Simulation summary

According to BLYP, Ba2SrRuSb2O6 (space group P-3m1) has an electronic density of states near the Fermi level (within about 0.4 eV) of 0.345 states/eV per atom.
According to WC, a Te-on-Sb substitution in BaZn$_{2}$Sb$_{2}$ (space group I4/mmm) (1 in every 10 substituted) has an electronic density of states near the Fermi level (within about 0.4 eV) of 0.148 states/eV per atom.
At the HSE06 level, a neutral Al vacancy (11-fold site) in Ir3Al4 (space group R-3m) (28-atom cell) shows an electronic density of states near the Fermi level (within about 0.4 eV) of 0.323 states/eV per atom.
According to LDA, a neutral H interstitial defect in LaNi$_{6}$Si$_{4}$ (space group P-6m2) (periodic cell with 33 atoms) has an electronic density of states near the Fermi level (within about 0.4 eV) of 0.555 states/eV per atom.
According to LDA, a neutral Sr vacancy in SrZn2AlSi (space group I4mm) (25-atom cell) has an electronic density of states near the Fermi level (within about 0.4 eV) of 0.305 states/eV per atom.
According to SCAN, a Tl-on-Sn substitution (next to 1 Ge, 1 Si and 2 Sn) in SnGe$_{2}$Si$_{4}$ (space group P1) (1 in every 4 substituted) has an electronic density of states near the Fermi level (within about 0.4 eV) of 0.052 states/eV per atom.
According to r2SCAN+rVV10, neutral Ge on the Al site (site 3 of 3) in Al$_{5}$Ge (space group Cmmm) (periodic cell with 36 atoms) has an electronic density of states near the Fermi level (within about 0.4 eV) of 0.378 states/eV per atom.
At the SCAN level, a neutral vacant Zr site in cubic Laves phase ZrFe$_{2}$ (periodic cell with 24 atoms) shows an electronic density of states near the Fermi level (within about 0.4 eV) of 0.736 states/eV per atom, a spin polarization near E$_{F}$ of -36.09 %, a net μ$_{spin}$ per cell of 27.96 Bohr magnetons and a largest local magnetic moment (spin contribution) of 2.465 Bohr magnetons.
At the LDA level, a neutral vacant As site in YAsTe (space group P4/nmm) (periodic cell with 48 atoms) shows an electronic density of states near the Fermi level (within about 0.4 eV) of 0.354 states/eV per atom.
At the AM05 level, a neutral B interstitial defect in SrMg$_{4}$Ga$_{2}$ (space group Cmmm) (periodic cell with 42 atoms) shows an electronic density of states near the Fermi level (within about 0.4 eV) of 0.406 states/eV per atom.
At the LDA level, a Hg-on-Zn substitution (9-fold site) in Y$_{3}$Zn$_{4}$Al$_{7}$ (space group C2/m) (1 in every 12 substituted) shows an electronic density of states near the Fermi level (within about 0.4 eV) of 0.368 states/eV per atom.
At the HSEsol level, a neutral H interstitial in PtAgF6 (space group R-3) (32-atom cell) shows an electronic density of states near the Fermi level (within about 0.4 eV) of 0.437 states/eV per atom.
At the PBEsol level, a Mn-on-Co substitution in Fe$_{2}$CoNi$_{9}$ (space group P4/mmm) (1 in every 4 substituted) shows an electronic density of states near the Fermi level (within about 0.4 eV) of 1.007 states/eV per atom, a spin polarization near E$_{F}$ of -62.08 %, a net μ$_{spin}$ per cell of 54.12 Bohr magnetons and a largest local magnetic moment (spin contribution) of 3.195 Bohr magnetons.
According to PBEsol, LaTiO$_{3}$ (space group P-1) (remark: doubtful: the average over energy may be far from the value at the Fermi level itself, and can even change the other way) has an electronic density of states near the Fermi level (within about 0.4 eV) of 0.308 states/eV per atom.
According to WC, a Nb-on-Zr substitution (site 1 of 3) in ZrVN$_{2}$ (space group P3m1) (x_Nb = 16.7%) has an electronic density of states near the Fermi level (within about 0.4 eV) of 0.643 states/eV per atom.
According to MS-PBEl, a neutral C interstitial defect in Y$_{2}$Zn$_{2}$In (space group P4/mbm) (periodic cell with 30 atoms) has an electronic density of states near the Fermi level (within about 0.4 eV) of 0.694 states/eV per atom.